Simulation summary

Hf2ZrTiO8 (P-42m) by DFT (PBEsol) (remark: doubtful) → me* 1.93 m0
Cl4 Li2 Mg1 (Cmmm), lattice fixed to that of Li2MgBr4 by hybrid DFT (HSE06) → me* 0.43 m0
As3 Ga4 In1 P2 (Imm2) by v2-sregTM → me* 0.07 m0
Ge1 O6 Pb1 Ti2 (Fm-3m), at p = 8 GPa by LAK (remark: doubtful) → me* 0.72 m0
Cs2NaYbCl6 (Fm-3m), -2.4% biaxial strain in the (001) plane by DFT (PBEsol) → me* 1.05 m0
C4 Cl4 S3 (P-1), at p = 1 GPa by r2SCAN+D3(BJ) (remark: doubtful) → me* 1.83 m0
Pb3ZnSe2Te2 (Pmm2) by DFT (PBEsol) (remark: doubtful: the gap is so narrow that the bands may be inverted) → me* 0.17 m0
LiSc2BiO6 (R3), -2.25% biaxial strain in the (0001) plane, other dimensions held by DFT (r2SCAN) → me* 0.79 m0
Zn2PN3 (Cmc21), -2.4% uniaxial strain along [100] by DFT (PBEsol) → me* 0.33 m0
alpha-B (R-3m), uniaxial [11-20] strain of +1.6%, laterally clamped by hybrid DFT (HSE06) (remark: doubtful) → me* 0.65 m0; vs lab value: unstrained B (β-rhombohedral, R-3m): electron mass 4.5 m_e
CH3F (P2_1/c) by HSE06+D3 → me* 1.06 m0
O4 Sn3 Zn1 (P4mm) by r2SCAN+rVV10 → me* 0.44 m0
Mg2 Pb1 S3 (P3m1) by GLLB-SC → me* 0.79 m0
Sr4Al6O12Te sodalite by rMS-RPBEl → me* 0.40 m0
Al1 In1 Mg1 O6 Si1 (R3) by DFT (PBEsol) → me* 0.35 m0
Al2 As3 Ga4 P3 (Pm), uniaxial [100] strain of +3.6%, laterally clamped by DFT (PBEsol) (remark: doubtful) → me* 0.18 m0
Lu2 S3 (R-3m) by MS1 → me* 0.61 m0
C6H2B2Cl2Se4 (P-1), at 2 GPa by mTASK (remark: doubtful) → me* 3.98 m0
Mo1 Nb2 O8 (Cmm2), biaxially strained by +3% in the (001) plane by DFT (r2SCAN) (remark: doubtful) → me* 2.59 m0
C1 Cu1 N1 (R3m) by r2SCAN+D3(BJ) → me* 0.51 m0
Ag1 Cu1 O3 Sb1 (Pc) by PBEsol+U+D3(BJ) → me* 1.45 m0
Li2V2Se3S (P3m1) by DFT (PBEsol) → me* 0.98 m0
Br4 Cl2 Li1 Rb1 Te1 (C2) by hybrid DFT (HSE06) → me* 1.33 m0
C3H5N9 (P-1) by r2SCAN+D3(BJ)-ATM → me* 2.40 m0
CaSnC2O6 (R-3), +1.5% biaxial strain in the (0001) plane by DFT (PBEsol) → me* 1.16 m0
Cu1 Ga2 P1 S2 (I-4m2), under uniaxial strain of +4.5% in the [001] direction by TM (remark: doubtful: the cell isn't fully relaxed) → me* 0.16 m0
Ba2LaNbO6 (C2/m) by DFT (PBEsol) → me* 0.77 m0
O6 Si2 Sr1 Zn1 (R-3) by PBEsol+D3 → me* 0.47 m0
K3Rb3H4Br2 (C2) by PBEsol+D3(BJ) → me* 0.62 m0
matlockite-type BaFBr by TPSS → me* 0.51 m0
O6 Sc1 Ta1 Zr1 (P-31c), lattice fixed to that of ScTiTaO6 by DFT (PBEsol) → me* 1.13 m0
C1 O3 Pb1 (Pmmn) by DFT (LDA) → me* 1.44 m0